First-principles data

Compound	Space group	Method	Calculated Eg [eV]
Sr4GeN4	#15	HSE06	2.03